Formula & System & Theory & Remark & Result \\
\hline
thermal ALD of IrAl on Al/Ir-terminated IrAl(110) from Ir(CH2CHCH2)(CO)3, then AlH(CH3)2 & doses: 10 Pa for 2 s then 100 Pa for 10 s, with 5 s purges & a mean-field microkinetic model on r2SCAN+rVV10//rev-vdW-DF2 (worse than guessing on published processes) & this model missed its lab check; growth from the precursor alone may be false; the model has no sink for the precursor's carbon, so any that stays limits growth; no growth of IrAl; that may be false, as this functional puts deposition too far uphill & net Al growth per cycle (100 °C) 0.00 atoms/nm²; net Ir growth per cycle (100 °C) 0.00 atoms/nm² \\
thermal ALD of ZrAl3 on Al-terminated D023-ZrAl3(110) from Zr(N(CH3)2)4, then Al(CH3)3 & doses: 10 Pa for 2 s then 100 Pa for 10 s, with 5 s purges & a mean-field microkinetic model on RPBE//rev-vdW-DF2 (worse than guessing on published processes) & this model missed its lab check; growth from the precursor alone may be false; the model has no sink for the precursor's carbon, so any that stays limits growth; saturation is unsure, as dense layers rebuild the surface; no growth of ZrAl3, with solid C favoured; that may be false, as this functional puts deposition too far uphill; the co-reactant alone keeps depositing its own metal & net Al growth per cycle (300 °C) 0.28 atoms/nm²; net Zr growth per cycle (300 °C) 0.00 atoms/nm² \\
thermal ALD of NiAl on Al-terminated NiAl(100) using NiCp(NO) and Al(CH3)3 dosed in that order & doses: 10 Pa for 2 s then 100 Pa for 10 s, with 5 s purges & a mean-field microkinetic model on r2SCAN+rVV10//rev-vdW-DF2 (worse than guessing on published processes) & this model missed its lab check; growth from the precursor alone may be false; the precursor already loosens a ligand as it lands; the model has no sink for the precursor's carbon, so any that stays limits growth; saturation is unsure, as dense layers rebuild the surface; no growth of NiAl, with solid C favoured; that may be false, as this functional puts deposition too far uphill; the co-reactant alone keeps depositing its own metal & net Al growth per cycle (300 °C) 0.11 atoms/nm²; net Ni growth per cycle (300 °C) 0.00 atoms/nm² \\
thermal ALD of Ni2Al3 on Al-terminated Ni2Al3(10-11) from Ni(EtCp)2, then Al(CH3CH(CH2)CH3)3 & doses: 10 Pa for 2 s then 100 Pa for 10 s, with 5 s purges & a mean-field microkinetic model on optB88-vdW//rev-vdW-DF2 (worse than guessing on published processes) & this model missed its lab check; the model has no sink for the precursor's carbon, so any that stays limits growth; the cycles deposit an excess of the co-reactant's metal, with solid Al4C3 favoured; the co-reactant alone keeps depositing its own metal & net Al growth per cycle (100 °C) 5.0 atoms/nm²; net Ni growth per cycle (100 °C) 0.00 atoms/nm² \\
TiAl growth by thermal ALD from alternating pulses of Ti(CH3)Cl3 (first) and Al(CH3)3 (second) on a γ-TiAl(110) substrate with Al termination & doses: 10 Pa for 2 s then 100 Pa for 10 s, with 5 s purges & a mean-field microkinetic model on r2SCAN+rVV10//rev-vdW-DF2 (worse than guessing on published processes) & this model missed its lab check; growth from the precursor alone may be false; the model has no sink for the precursor's carbon, so any that stays limits growth; saturation is unsure, as dense layers rebuild the surface; the slab's lower magnetic state isn't used; no growth of TiAl, with solid TiC favoured; that may be false, as this functional puts deposition too far uphill & net Al growth per cycle (100 °C) -0.011 atoms/nm² \\
thermal ALD of Al3Ti on Al-terminated Al3Ti(110) from Ti(N(CH3)2)4, then Al(CH3)3 & doses: 10 Pa for 2 s then 100 Pa for 10 s, with 5 s purges & a mean-field microkinetic model on rev-vdW-DF2 (worse than guessing on published processes) & this model missed its lab check; the model has no sink for the precursor's carbon, so any that stays limits growth; saturation is unsure, as dense layers rebuild the surface; the cycles deposit an excess of the co-reactant's metal, with solid C favoured; the co-reactant alone keeps depositing its own metal; not yet steady & net Al growth per cycle (400 °C) 1.9 atoms/nm² \\
thermal ALD of CuAl2 on Al/Cu-terminated θ-CuAl2(101) from [Cu(iPr-amd)]2, then Al(C2H5)3 & doses: 10 Pa for 2 s then 100 Pa for 10 s, with 5 s purges, iPr-amd: N,N'-diisopropylacetamidinate & a mean-field microkinetic model on rev-vdW-DF2 (worse than guessing on published processes) & this model missed its lab check; growth from the precursor alone may be false; the precursor already loosens a ligand as it lands; the model has no sink for the precursor's carbon, so any that stays limits growth; saturation is unsure, as dense layers rebuild the surface; no growth of CuAl2, with solid C favoured; that may be false, as this functional puts deposition too far uphill & net Al growth per cycle (100 °C) 0.00 atoms/nm²; net Cu growth per cycle (100 °C) 0.11 atoms/nm² \\
thermal ALD of CuAl on Al/Cu-terminated η2-CuAl(001) (axes b < c < a) from [Cu(iPr-amd)]2, then Al(CH3)3 & doses: 10 Pa for 2 s then 100 Pa for 10 s, with 5 s purges, iPr-amd: N,N'-diisopropylacetamidinate & a mean-field microkinetic model on optB88-vdW//rev-vdW-DF2 (worse than guessing on published processes) & this model missed its lab check; growth from the precursor alone may be false; the precursor already loosens a ligand as it lands; the model has no sink for the precursor's carbon, so any that stays limits growth; saturation is unsure, as dense layers rebuild the surface; the cycles deposit an excess of the co-reactant's metal, with solid C favoured; the co-reactant alone keeps depositing its own metal & net Al growth per cycle (400 °C) 2.8 atoms/nm²; net Cu growth per cycle (400 °C) 0.00 atoms/nm² \\
CoAl thermal ALD with alternating Co2(CO)8 and Al(CH3)3 pulses, Co2(CO)8 first, on CoAl(110) with mixed Al–Co termination & doses: 10 Pa for 2 s then 100 Pa for 10 s, with 5 s purges & a mean-field microkinetic model on rev-vdW-DF2 (worse than guessing on published processes) & this model missed its lab check; growth from the precursor alone may be false; the model has no sink for the precursor's carbon, so any that stays limits growth; no growth of CoAl, with solid C favoured; that may be false, as this functional puts deposition too far uphill & net Al growth per cycle (300 °C) 0.0067 atoms/nm²; net Al growth per cycle (400 °C) 0.00 atoms/nm² \\
thermal ALD of RuAl on Al/Ru-terminated RuAl(110) from Ru(tmm)(CO)3, then Al(C2H5)3 & doses: 10 Pa for 2 s then 100 Pa for 10 s, with 5 s purges, tmm: trimethylenemethane & a mean-field microkinetic model on r2SCAN+rVV10//rev-vdW-DF2 (worse than guessing on published processes) & this model missed its lab check; the model has no sink for the precursor's carbon, so any that stays limits growth; the slab's lower magnetic state isn't used; no growth of RuAl, with solid C favoured; that may be false, as this functional puts deposition too far uphill & net Al growth per cycle (100 °C) 0.011 atoms/nm²; net Ru growth per cycle (100 °C) 0.00 atoms/nm²; net Al growth per cycle (200 °C) 0.00 atoms/nm²; net Ru growth per cycle (200 °C) 0.00 atoms/nm² \\